Calculated properties

compound & system & theory & remark & result \\
\hline
hydroxylated α-cristobalite SiO₂(101) (single silanols, 4.9 OH/nm²) & reaction O-Sn(NMe2)3* + H2S → O-Sn(NMe2)2(SH)* + HNMe2 (co-reactant's ligand exchange; following O-H* + Sn(NMe2)4 → O-Sn(NMe2)3* + HNMe2; the grafted Sn is bonded to one O of the surface), slab area 1.63 nm² per cell & transition-state theory on r2SCAN+rVV10 & this method missed its lab check on barriers & base-10 logarithm of the rate constant (in s⁻¹) for surmounting the barrier from an intermediate at 300 °C 10.5; base-10 logarithm of the rate constant (in s⁻¹) for surmounting the barrier from an intermediate at 400 °C 10.8 \\
β-phase Si₃N₄(0001) at coverages of 6.0 NH₂ nm⁻² and 6.0 NH nm⁻² & reaction N-GaMe2* + NH3 + NH3 → N-GaMe(NH2)* + CH4 + NH3 (co-reactant's ligand exchange; following N-H* + GaMe3 → N-GaMe2* + CH4; the grafted Ga is bonded to one N and one NH2 of the surface), slab area 1.50 nm² per cell & transition-state theory on HSE06-D3(BJ)//r2SCAN+rVV10 with a ωB97M-V cluster correction & r2SCAN+rVV10 missed its lab check on barriers & common logarithm of the rate coefficient in s⁻¹ for reaction from the adsorbed state at T = 100 °C -13.7; common logarithm of the rate coefficient in s⁻¹ for reaction from the adsorbed state at T = 200 °C -8.6; common logarithm of the rate coefficient in s⁻¹ for reaction from the adsorbed state at T = 300 °C -5.2; common logarithm of the rate coefficient in s⁻¹ for reaction from the adsorbed state at T = 400 °C -2.8 \\
a-InGaZnO₄ with 6.9 OH/nm² & reaction O-H* + Si2Cl6 → O-Si(SiCl3)Cl2* + HCl (first ligand exchange; SiCl3 = trichlorosilyl), periodic surface cell, 1.16 nm² & transition-state theory on HSE06-D3(BJ)//r2SCAN+rVV10 & r2SCAN+rVV10 missed its lab check on barriers; a barrierless path may exist; a higher saddle may lie on the way; a lower path may exist; a more strongly bound state lies off this path; one patch of a glass that a learned potential made & log10 of the rate coefficient in s⁻¹ for crossing the barrier out of the adsorbed state at 100 °C 2.3; log10 of the rate coefficient in s⁻¹ for crossing the barrier out of the adsorbed state at 200 °C 4.6; log10 of the rate coefficient in s⁻¹ for crossing the barrier out of the adsorbed state at 300 °C 6.1; log10 of the rate coefficient in s⁻¹ for crossing the barrier out of the adsorbed state at 400 °C 7.1 \\
Ge(100)-(2×1), with one SH and one H on each dimer, and every SH on the same side of the row & etch step (*Ge)2(*GeH)Ge(SH) + HF(g) + HF(g) → (*Ge)2GeF(SH) + *GeH2 + HF(g) (HF breaking the Ge-Ge dimer bond, with a second HF as the proton's relay), at a site where one Ge atom starts bonded to S at 2.26, Ge at 2.45, Ge at 2.46, Ge at 2.50 Å, 1.28 nm² cell & transition-state theory on rev-vdW-DF2//r2SCAN+rVV10 & r2SCAN+rVV10 missed its lab check on barriers; the relay never takes the proton & log10 of the unimolecular rate constant in s⁻¹ at 25 °C, adsorbed state to transition state -10.5; log10 of the unimolecular rate constant in s⁻¹ at 250 °C, adsorbed state to transition state -0.3; log10 of the unimolecular rate constant in s⁻¹ at 600 °C, adsorbed state to transition state 5.2 \\
hydroxylated α-Al₂O₃(0001) with 15.3 bridging OH/nm² & reaction O-H* + NiCp2 → O-Ni(C5H5)* + CpH (first ligand exchange), periodic surface cell, 1.37 nm² & transition-state theory on r2SCAN+rVV10 & this method missed its lab check on barriers & log10 of the rate coefficient in s⁻¹ for crossing the barrier out of the adsorbed state at 100 °C -12.8; log10 of the rate coefficient in s⁻¹ for crossing the barrier out of the adsorbed state at 200 °C -7.3; log10 of the rate coefficient in s⁻¹ for crossing the barrier out of the adsorbed state at 300 °C -3.8; log10 of the rate coefficient in s⁻¹ for crossing the barrier out of the adsorbed state at 400 °C -1.2 \\
LiF(100) & ligand transfer F* + SiCl(CH3)3 → Cl* + SiF(CH3)3, which hands Cl to a top Li atom (originally bonded to 5 F), 1.18 nm² cell & transition-state theory on r2SCAN+rVV10 & this method missed its lab check on barriers; the products lie above the transition state & log10 of the unimolecular rate constant in s⁻¹ at 150 °C, adsorbed state to transition state -3.2; log10 of the unimolecular rate constant in s⁻¹ at 250 °C, adsorbed state to transition state -0.2; log10 of the unimolecular rate constant in s⁻¹ at 350 °C, adsorbed state to transition state 1.9 \\
otherwise bare Si(001)-2×1 with a single-atomic-layer Ge termination & reaction Ge2H5* → GeH2* + GeH3* (decomposition of an adsorbed fragment; the group's GeH3 moves to a surface Ge atom that is three or more bonds from its site, and its Ge atom bonds to a surface Ge atom that is bonded to its site) at the two atoms of one dimer (Ge-Ge2H5 and Ge-H), periodic surface cell, 2.36 nm² & transition-state theory on rev-vdW-DF2//r2SCAN+rVV10 & r2SCAN+rVV10 missed its lab check on barriers; a lower path may exist; other bonds change too; the reference surface relaxed to a lower form & lg(k/s⁻¹) at 400 °C -1.2; lg(k/s⁻¹) at 600 °C 2.3 \\
Cl-terminated Si(100)-(2×1) (one Cl per dimer atom) & etch step (*Si)2(*SiCl)SiCl + H2O(g) → (*Si)2SiCl(OH) + *SiHCl (H2O breaking the Si-Si dimer bond), supercell cross-section 1.18 nm² & transition-state theory on rev-vdW-DF2//r2SCAN+rVV10 & r2SCAN+rVV10 missed its lab check on barriers & common logarithm of the rate coefficient in s⁻¹ for crossing the barrier from the adsorbed state at 25 °C -11.0; common logarithm of the rate coefficient in s⁻¹ for crossing the barrier from the adsorbed state at 250 °C -1.0; common logarithm of the rate coefficient in s⁻¹ for crossing the barrier from the adsorbed state at 600 °C 4.3 \\
hydroxylated monoclinic ZrO2(-111), with 2.3 terminal OH, 2.3 bridging OH and 2.3 H2O per nm² & reaction O-H* + Ti(OiPr)4 → O-Ti(OiPr)3* + iPrOH (first ligand exchange), 1.33 nm² cell & transition-state theory on rev-vdW-DF2//r2SCAN+rVV10 & r2SCAN+rVV10 missed its lab check on barriers; the products lie above the transition state & log10 of the rate coefficient in s⁻¹ for crossing the barrier out of the adsorbed state at 100 °C 5.2; log10 of the rate coefficient in s⁻¹ for crossing the barrier out of the adsorbed state at 200 °C 6.9; log10 of the rate coefficient in s⁻¹ for crossing the barrier out of the adsorbed state at 300 °C 7.9; log10 of the rate coefficient in s⁻¹ for crossing the barrier out of the adsorbed state at 400 °C 8.7 \\
otherwise clean AlN(101̄0) & reaction Zn(C2H5)2(g) + NH2* → NH(ZnC2H5)* + C2H6(g) (exchange with a surface group; the two bonds swap partners) at a surface Al atom, adsorbate on an adjacent N: H, cell area: 1.23 nm² & transition-state theory on r2SCAN+rVV10 & not checked against measurements; a barrierless path may exist; a higher saddle may lie on the way; a lower path may exist; the products lie above the transition state; the saddle covers only a later part of the step & common logarithm of the rate constant in s⁻¹ for passing over the barrier from the start of the reaction path at 1100 °C 9.5; common logarithm of the rate constant in s⁻¹ for passing over the barrier from the start of the reaction path at 1350 °C 10.0; common logarithm of the rate constant in s⁻¹ for passing over the barrier from the start of the reaction path at 1600 °C 10.4 \\
uncovered monoclinic WO₃(001) & reaction H2O → OH* + H* (dissociative adsorption), periodic surface cell, 1.08 nm² & transition-state theory on rev-vdW-DF2//r2SCAN+rVV10 & r2SCAN+rVV10 missed its lab check on barriers & log10 of the rate coefficient in s⁻¹ for crossing the barrier out of the adsorbed state at 400 °C 4.2 \\
hydroxylated m-HfO₂(001) (7.6 bridging OH nm⁻²) & reaction O-H* + O-AlMe(OiPr)* → (O)2Al(OiPr)* + CH4 (later ligand exchange; following O-H* + AlMe2(OiPr) → O-AlMe(OiPr)* + CH4; the grafted Al is bonded to two O and one OH of the surface), slab area 1.06 nm² per cell & transition-state theory on rev-vdW-DF2//r2SCAN+rVV10 & r2SCAN+rVV10 missed its lab check on barriers & log₁₀[k(100 °C)/s⁻¹] for the barrier-crossing step 1.6; log₁₀[k(200 °C)/s⁻¹] for the barrier-crossing step 4.0; log₁₀[k(300 °C)/s⁻¹] for the barrier-crossing step 5.6; log₁₀[k(400 °C)/s⁻¹] for the barrier-crossing step 6.7 \\
amorphous Si₂N₂O surface with 1.7 NH₂/nm², 3.4 OH/nm² and 3.4 NH/nm² & etch step (*N)(*O)2Si(OH) + H2O(g) + H2O(g) → (*N)(*O)Si(OH)2 + *OH + H2O(g) (H2O breaking the Si-O back bond, with a second H2O as the proton's relay), Si site, reactant r(Si-O) = 1.62, 1.63, 1.63 Å and r(Si-N) = 1.71 Å, rupture of the 1.63 Å bond, A_cell = 1.18 nm² & transition-state theory on r2SCAN+rVV10 & this method missed its lab check on barriers; its edge-sharing tetrahedra may be unusually reactive; one patch of a glass that a learned potential made; one site of one small amorphous model; the products lie above the transition state; the surface is metastable, as it has a lower form & common logarithm of the rate coefficient in s⁻¹ for crossing the barrier from the adsorbed state at 25 °C -7.5; common logarithm of the rate coefficient in s⁻¹ for crossing the barrier from the adsorbed state at 250 °C 0.4; common logarithm of the rate coefficient in s⁻¹ for crossing the barrier from the adsorbed state at 600 °C 4.6 \\
clean strained Si(001)-(2×1), ε∥ = +1.5% & reaction C (second layer) + Si (top layer) → C (top layer) + Si (second layer) (direct exchange between the top two layers; the two bonded atoms swap places directly, with no adatom or vacancy to help), periodic surface cell, 2.44 nm² & transition-state theory on HSE06-D3(BJ)//r2SCAN+rVV10 & not checked against measurements; its electronic state is in doubt; the reference surface relaxed to a lower form; this method's largest rise lies between other states & lg(k/s⁻¹) at 400 °C 1.4; lg(k/s⁻¹) at 600 °C 4.1; lg(k/s⁻¹) at 800 °C 5.8; lg(k/s⁻¹) at 1000 °C 7.0 \\
hydroxylated rutile SnO₂(110) with 4.7 terminal and 4.7 bridging OH groups per nm² & reaction O-H* + Sn(dmamp)2 → O-Sn(dmamp)* + Hdmamp (first ligand exchange; dmamp = 1-dimethylamino-2-methyl-2-propoxo), periodic surface cell, 1.29 nm² & transition-state theory on r2SCAN+rVV10 & this method missed its lab check on barriers; a lower path may exist; crowded by its periodic images; sensitive to the slab's thickness & log10 of the rate coefficient in s⁻¹ for crossing the barrier out of the adsorbed state at 100 °C 6.2; log10 of the rate coefficient in s⁻¹ for crossing the barrier out of the adsorbed state at 200 °C 7.6; log10 of the rate coefficient in s⁻¹ for crossing the barrier out of the adsorbed state at 300 °C 8.6; log10 of the rate coefficient in s⁻¹ for crossing the barrier out of the adsorbed state at 400 °C 9.2 \\
LaF₃(0001) & ligand transfer F* + TiBr4 → Br* + TiFBr3, which hands Br to a top La atom (originally bonded to 9 F), 1.33 nm^2 surface supercell & transition-state theory on r2SCAN+rVV10 & this method missed its lab check on barriers; a higher saddle may lie on the way; other bonds change too; the products lie above the transition state; the saddle may be that of another motion & log10 of the unimolecular rate constant in s⁻¹ at 150 °C, adsorbed state to transition state 8.0; log10 of the unimolecular rate constant in s⁻¹ at 250 °C, adsorbed state to transition state 8.8; log10 of the unimolecular rate constant in s⁻¹ at 350 °C, adsorbed state to transition state 9.4 \\